Computed values

We ran DFT-r2SCAN on a (010)-oriented ordered YSc₀.₅Ga₀.₅N₂ surface (C2/m, monoclinic) (6.5 Å thick film) and found that its mean nearest-neighbour (NN) spacing is 2.028 Å, its height difference between the highest and lowest nuclei in the film is 5.540 Å and its min. internuclear distance is 1.781 Å.

We ran DFT (LDA) on Sb₂S₃ (P1̄, triclinic) and found that its electron effective mass m* is 0.55 m0.

We ran PET-MAD-S 1.6 (machine-learned potential) on Ga₄AuCu₃Sc₄ (Pm, monoclinic) and found that its enthalpy of formation is -0.62 eV/atom.

When a neutral Ti-site vacancy (VTi) in PdRh₂Ti (P4/mmm, tetragonal) (supercell of 32 atoms) is calculated with DFT-r2SCAN, the mean outward displacement of first-shell atoms from the defect site is -0.011 Å and the displacement d_max of the most displaced host atom is 0.043 Å.

We ran DFT-PBEsol on Nb on the Ta site (NbTa) in AlTa₄Ge (P4/mcc, tetragonal) (1 out of 16) and found that its substitution energy E_sub is -0.09 eV.

When a neutral Ru-on-Ir antisite in MgRuIrGe (F-43m) (32-atom cell) is calculated with DFT-r2SCAN, the DOS within ~0.4 eV of EF is 0.483 states/eV per atom.

When Ti on the In site (TiIn) in TiAl3-type InPd₃ (I4/mmm, tetragonal) (1 out of 8) is calculated with r2SCAN+SOC, the DOS within ~0.4 eV of EF is 0.468 states/eV per atom.

We ran DFT (LDA) on Al₆Ga₂Co (Immm, orthorhombic) (remark: doubtful: it includes the strain energy of another functional's geometry) and found that its enthalpy of formation is -0.19 eV/atom.